First-principles data

At the HSE level, SrAg2F4 (R-3m, #166) shows a theoretical band gap of 2.96 eV.